DFT results

At the HSE06 level, a (101) slab of Ta3Mo (No. 129) (t_film = 9.4 Å) shows a N(E) within ~0.2 eV of E_F of 0.717 states/eV per atom.

At the HSE06 level, a (100) film of BaAu4As2 (about 12 Å thick (on the ordered crystal's own axes), with Cu for the outermost Au) shows a N(E) within ~0.2 eV of E_F of 0.270 states/eV per atom.

At the r2SCAN+SOC level, a (010) slab of AuAl (No. 62) (t_film = 7.0 Å) (remark: doubtful) shows a N(E) within ~0.2 eV of E_F of 0.286 states/eV per atom.

According to SOGGA, a (100) slab of Pt2CuAl (No. 139) (t_film = 9.9 Å) has a N(E) within ~0.2 eV of E_F of 0.372 states/eV per atom.

According to HSE06, the (001) surface of ε1-Cu3Ge (Pmmn) (9.0 Å film) has a N(E) within ~0.2 eV of E_F of 0.243 states/eV per atom.

According to PBEsol, the (110) surface of Zr3TaSi2 (Fmm2) (11.3 Å film) has a N(E) within ~0.2 eV of E_F of 0.733 states/eV per atom.

At the optB88-vdW level, IrPt8 (I4/mmm) shows a N(E) within ~0.2 eV of E_F of 1.886 states/eV per atom.

At the PBEsol level, a film with its surfaces parallel to the (101) planes of Mg5Y (thickness ≈ 13 Å, indexed as {301} in the underlying tetragonal cell, Ag substituted for the outermost Mg) shows a N(E) within ~0.2 eV of E_F of 0.700 states/eV per atom.

According to PBEsol, La2Y2Ge2O (No. 139) has a N(E) within ~0.2 eV of E_F of 0.983 states/eV per atom, a G_H of 41.82 GPa, an E_VRH of 107.0 GPa, an elastic stiffness coefficient c11 of 162.8 GPa, an elastic stiffness coefficient c12 of 53.11 GPa and an elastic stiffness coefficient c13 of 40.07 GPa.

According to PBEsol, a (110) slab of Mg3Y2Sc (No. 123) (t_film = 10.4 Å) has a N(E) within ~0.2 eV of E_F of 1.397 states/eV per atom.

According to r²SCAN, a (110) slab of MgPtPdGe (No. 216) (t_film = 6.6 Å) (remark: doubtful) has a N(E) within ~0.2 eV of E_F of 0.480 states/eV per atom.

At the PBEsol level, a film with its surfaces parallel to the (11-20) planes of AgZnGa (about 9 Å thick, with lithium in place of the outermost silver) shows a N(E) within ~0.2 eV of E_F of 0.326 states/eV per atom.

At the HSE06 level, a (100) slab of ScFeC2 (No. 129) (t_film = 5.0 Å) shows a N(E) within ~0.2 eV of E_F of 0.301 states/eV per atom, a spin polarisation of the electronic states near the Fermi level of -3.92 % and a maximum local spin moment of 3.076 μB.

At the PBEsol level, a (100) slab of LaTiIr2Ga (No. 119) (t_film = 6.1 Å) shows a N(E) within ~0.2 eV of E_F of 0.690 states/eV per atom.

According to HSE06, the (11-20) surface of Co5Cu (P-6m2) (7.4 Å film) (remark: doubtful: the run may have ended in a false, metastable or unconverged electronic or spin state) has a N(E) within ~0.2 eV of E_F of 0.195 states/eV per atom, a spin polarisation of the electronic states near the Fermi level of 23.24 % and a maximum local spin moment of 2.208 μB.

According to PBEsol, a film with its surfaces parallel to the (100) planes of HfNbAg (about 8 Å thick, with copper in place of the outermost silver) has a N(E) within ~0.2 eV of E_F of 0.843 states/eV per atom.

According to PBEsol, a (10-10) slab of RuIr (No. 164) (t_film = 9.4 Å) has a N(E) within ~0.2 eV of E_F of 1.347 states/eV per atom.

According to r²SCAN, a (11-20) slab of Sc4Pt2AgZn (No. 166) (t_film = 9.3 Å) has a N(E) within ~0.2 eV of E_F of 0.787 states/eV per atom.

At the MS1 level, YAuSi (P-6m2) shows a N(E) within ~0.2 eV of E_F of 0.485 states/eV per atom and an average Fermi velocity of 5.522 10⁵ m/s.

At the r²SCAN level, a (100) slab of V2CoNi2Si4 (No. 107) (t_film = 3.8 Å) shows a N(E) within ~0.2 eV of E_F of 0.647 states/eV per atom.

According to PBEsol, a (10-10) slab of SrIrZn2 (No. 194) (t_film = 11.2 Å) has a N(E) within ~0.2 eV of E_F of 0.403 states/eV per atom.

At the vdW-DF3-opt2 level, a (001) slab of Co4CuSe8 (No. 216) (t_film = 4.9 Å) shows a N(E) within ~0.2 eV of E_F of 0.895 states/eV per atom.

According to r²SCAN, a (100) slab of Pd3Se (No. 63) (t_film = 3.8 Å) has a N(E) within ~0.2 eV of E_F of 0.797 states/eV per atom.

According to r²SCAN, a (010) slab of AgAuCuSn (No. 11) (t_film = 9.0 Å) has a N(E) within ~0.2 eV of E_F of 0.311 states/eV per atom.

At the HSE06 level, the (100) surface of MnFe3Co2 (Cmmm) (7.9 Å film) shows a N(E) within ~0.2 eV of E_F of 0.203 states/eV per atom, a spin polarisation of the electronic states near the Fermi level of 32.80 % and a maximum local spin moment of 4.171 μB.

At the r2SCAN+SOC level, a (101) slab of Ta5Nb4Pd (No. 123) (t_film = 12.8 Å) shows a N(E) within ~0.2 eV of E_F of 0.967 states/eV per atom.

According to HSE06, TmCo2Ge2 (No. 139) has a N(E) within ~0.2 eV of E_F of 0.235 states/eV per atom, a spin polarisation of the electronic states near the Fermi level of 0.41 % and a maximum local spin moment of 1.998 μB.

According to PBEsol, the (100) surface of Ti4Al (Imma) (4.4 Å film) has a N(E) within ~0.2 eV of E_F of 1.978 states/eV per atom.

According to r2SCAN+SOC, a (100) slab of Y2Pt2Bi (No. 127) (t_film = 7.9 Å) (remark: doubtful) has a N(E) within ~0.2 eV of E_F of 0.398 states/eV per atom.

According to r2SCAN+D3(BJ)-ATM+SOC, a (100) slab of BaGaSbF (No. 129) (t_film = 4.8 Å) (remark: doubtful) has a N(E) within ~0.2 eV of E_F of 0.577 states/eV per atom.

According to vdW-DF-cx, a (100) slab of Pd8AuIn2 (No. 12) (t_film = 13.4 Å) has a N(E) within ~0.2 eV of E_F of 0.556 states/eV per atom.

At the vdW-DF-C09 level, a (100) slab of KMnTe2 (No. 119) (t_film = 8.5 Å) shows a N(E) within ~0.2 eV of E_F of 0.356 states/eV per atom, a spin polarisation of the electronic states near the Fermi level of 54.22 % and a maximum local spin moment of 4.012 μB.